Q: What does DFT (PBEsol) give for a neutral Si-site vacancy (VSi) (next to 3 Nb, 5 Si and 2 W) in WNbSi4 (Cmmm) (36 atoms per supercell)?
A: The average outward relaxation of the first-neighbor shell around the defect is 0.009 angstrom and the largest atomic shift in the host crystal is 0.077 angstrom.

Q: What does DFT (PBE) give for a neutral C-site vacancy (VC) (5-fold site) in Al4C3 (C2/m) ((11-20)-oriented, in-plane biaxial strain of +1.2%, supercell size 28 atoms)?
A: The average outward relaxation of the first-neighbor shell around the defect is -0.005 angstrom and the largest atomic shift in the host crystal is 0.223 angstrom.

Q: What does DFT (PBEsol) give for a neutral N-site vacancy (VN) in TiHf2CN2 (P-3m1) (24 atoms per supercell)?
A: The average outward relaxation of the first-neighbor shell around the defect is 0.073 angstrom and the largest atomic shift in the host crystal is 0.109 angstrom.

Q: What does r2SCAN meta-GGA give for a neutral Ca vacancy in rutile-type CaBr2 (P42/mnm) (24-atom cell)?
A: The average outward relaxation of the first-neighbor shell around the defect is -0.004 angstrom and the largest atomic shift in the host crystal is 0.075 angstrom.

Q: What does DFT (PBEsol) give for a neutral Na-on-As antisite (NaAs) in Na3As (P63/mmc) (24 atoms per supercell)?
A: The average outward relaxation of the first-neighbor shell around the defect is 0.152 angstrom and the largest atomic shift in the host crystal is 0.190 angstrom.

Task: estimate the DFT (PBEsol) result for a neutral H-site vacancy (VH) in cubic MgRbH3 (40 atoms per supercell).
Answer: average outward relaxation of the first-neighbor shell around the defect 0.057 angstrom and largest atomic shift in the host crystal 0.057 angstrom

Q: What does DFT (PBEsol) give for a neutral In-site vacancy (VIn) in InCsO2 (P63/mmc) (32 atoms per supercell)?
A: The average outward relaxation of the first-neighbor shell around the defect is 0.293 angstrom and the largest atomic shift in the host crystal is 0.298 angstrom.

Q: What does DFT (PBEsol) give for a neutral Al-site vacancy (VAl) (next to 9 Al and 3 Cu) in Al10CuTa (P-1) (36 atoms per supercell)?
A: The average outward relaxation of the first-neighbor shell around the defect is -0.024 angstrom and the largest atomic shift in the host crystal is 0.157 angstrom.

Q: What does DFT (PBEsol) give for a neutral Si-on-Sn antisite (SiSn) (site 2 of 2) in SnSi5 (Fmm2) (36 atoms per supercell)?
A: The average outward relaxation of the first-neighbor shell around the defect is -0.180 angstrom and the largest atomic shift in the host crystal is 0.199 angstrom.

Task: estimate the DFT (PBEsol) result for a neutral P-site vacancy (VP) (next to 4 Ga) in Ga2InP2Sb (P3m1) (24 atoms per supercell).
Answer: average outward relaxation of the first-neighbor shell around the defect -0.266 angstrom and largest atomic shift in the host crystal 0.598 angstrom

Q: What does DFT (PBEsol) give for a neutral O-site vacancy (VO) (site 4 of 4) in TiHfO4 (P21) (24 atoms per supercell)?
A: The average outward relaxation of the first-neighbor shell around the defect is 0.025 angstrom and the largest atomic shift in the host crystal is 0.155 angstrom.

Task: estimate the r2SCAN meta-GGA result for a neutral Ge-site vacancy (VGe) (next to 3 Ge and 1 Sn) in SnGe3 (Fmm2) (32 atoms per supercell) (remark: doubtful: the result may have an error that comes from the set-up or the analysis).
Answer: average outward relaxation of the first-neighbor shell around the defect -0.608 angstrom and largest atomic shift in the host crystal 2.267 angstrom

Q: What does DFT (PBEsol) give for a neutral Ge-site vacancy (VGe) (4-fold site) in RhLaGe3 (Fmm2) (25-atom supercell, +1.2% in-plane biaxial strain, (110)-oriented in the ordered crystal's frame)?
A: The average outward relaxation of the first-neighbor shell around the defect is 0.005 angstrom and the largest atomic shift in the host crystal is 0.089 angstrom.

Task: estimate the DFT (PBEsol) result for a neutral Si-site vacancy (VSi) in Ru2LaSi2 (I4/mmm) (25 atoms per supercell).
Answer: average outward relaxation of the first-neighbor shell around the defect -0.055 angstrom and largest atomic shift in the host crystal 0.092 angstrom

Task: estimate the DFT (PBE) result for a neutral N vacancy (site 2 of 8) in Ge4SnSiN8 (P1) (28-atom cell).
Answer: average outward relaxation of the first-neighbor shell around the defect -0.067 angstrom and largest atomic shift in the host crystal 0.184 angstrom

Q: What does DFT (PBEsol) give for a neutral Cs vacancy in CsO2 (I4/mmm) (under -2% of biaxial strain in the (001) plane, 24-atom cell)?
A: The average outward relaxation of the first-neighbor shell around the defect is 0.054 angstrom and the largest atomic shift in the host crystal is 0.133 angstrom.

Task: estimate the DFT (PBE) result for a neutral Si-site vacancy (VSi) in beta-Si3N4 (28 atoms per supercell).
Answer: average outward relaxation of the first-neighbor shell around the defect 0.134 angstrom and largest atomic shift in the host crystal 0.202 angstrom

Q: What does r2SCAN+D3(BJ) give for a neutral S-on-Te antisite (site 3 of 4) in Ga8Te4Se3S (P3m1) (48-atom cell)?
A: The average outward relaxation of the first-neighbor shell around the defect is -0.133 angstrom and the largest atomic shift in the host crystal is 0.139 angstrom.

Task: estimate the DFT (PBEsol) result for a neutral N-site vacancy (VN) (site 7 of 8) in SnGe5N8 (Pm) (28 atoms per supercell).
Answer: average outward relaxation of the first-neighbor shell around the defect -0.127 angstrom and largest atomic shift in the host crystal 0.235 angstrom

Task: estimate the DFT (PBEsol) result for a neutral Sc-site vacancy (VSc) (site 2 of 3) in AlIn3Sc3N7 (Cm) (28 atoms per supercell).
Answer: average outward relaxation of the first-neighbor shell around the defect 0.153 angstrom and largest atomic shift in the host crystal 0.215 angstrom

Task: estimate the DFT (PBEsol) result for a neutral N vacancy (next to 1 Ga and 3 In) in InGaN2 (P3m1) (36-atom cell).
Answer: average outward relaxation of the first-neighbor shell around the defect -0.084 angstrom and largest atomic shift in the host crystal 0.168 angstrom

Task: estimate the DFT (PBE) result for a neutral Cu-on-Rh antisite in delafossite CuRhO2 (R-3m) (28-atom cell).
Answer: average outward relaxation of the first-neighbor shell around the defect 0.026 angstrom and largest atomic shift in the host crystal 0.096 angstrom

Task: estimate the DFT (PBEsol) result for a neutral Ru vacancy in RuAl (R-3m) (under +1% of biaxial strain in the (111) plane, 32-atom cell).
Answer: average outward relaxation of the first-neighbor shell around the defect 0.010 angstrom and largest atomic shift in the host crystal 0.016 angstrom

Task: estimate the r2SCAN meta-GGA result for a neutral Si-site vacancy (VSi) (5-fold site) in IrLaSi3 (I4mm) (45 atoms per supercell).
Answer: average outward relaxation of the first-neighbor shell around the defect 0.172 angstrom and largest atomic shift in the host crystal 0.211 angstrom

Q: What does r2SCAN meta-GGA give for a neutral Ag-site vacancy (VAg) in AuAgF4 (I4/mcm) (24 atoms per supercell)?
A: The average outward relaxation of the first-neighbor shell around the defect is 0.170 angstrom and the largest atomic shift in the host crystal is 0.241 angstrom.

Q: What does DFT (PBE) give for a neutral Br-site vacancy (VBr) (4-fold site) in Sn2KBr5 (I4/mcm) (32 atoms per supercell)?
A: The average outward relaxation of the first-neighbor shell around the defect is 0.177 angstrom and the largest atomic shift in the host crystal is 0.749 angstrom.

Task: estimate the r2SCAN meta-GGA result for a neutral Ga-site vacancy (VGa) (site 2 of 6) in Ga6N5P (Cm) (24 atoms per supercell).
Answer: average outward relaxation of the first-neighbor shell around the defect 0.239 angstrom and largest atomic shift in the host crystal 0.258 angstrom

Q: What does DFT (PBEsol) give for a neutral Al-site vacancy (VAl) (next to 11 Al and 1 Ni) in Al7Ni (P-1) (32 atoms per supercell)?
A: The average outward relaxation of the first-neighbor shell around the defect is -0.055 angstrom and the largest atomic shift in the host crystal is 0.324 angstrom.

Task: estimate the DFT-LDA result for a neutral Si-on-Pd antisite (SiPd) in PdPtSi2 (Pmn21) (32 atoms per supercell).
Answer: average outward relaxation of the first-neighbor shell around the defect 0.026 angstrom and largest atomic shift in the host crystal 0.180 angstrom

Task: estimate the PBE+D3(BJ) result for a neutral Te-on-Sb antisite (TeSb) (site 2 of 5) in BiSb5Se3Te6 (P1) (30 atoms per supercell).
Answer: average outward relaxation of the first-neighbor shell around the defect 0.022 angstrom and largest atomic shift in the host crystal 0.142 angstrom

Q: What does DFT (PBE) give for a neutral I-site vacancy (VI) in cubic CsI (32 atoms per supercell)?
A: The average outward relaxation of the first-neighbor shell around the defect is 0.012 angstrom and the largest atomic shift in the host crystal is 0.033 angstrom.

Q: What does DFT (PBEsol) give for a neutral Zn-on-In antisite in spinel ZnIn2O4 (Fd-3m) (28-atom cell)?
A: The average outward relaxation of the first-neighbor shell around the defect is -0.062 angstrom and the largest atomic shift in the host crystal is 0.092 angstrom.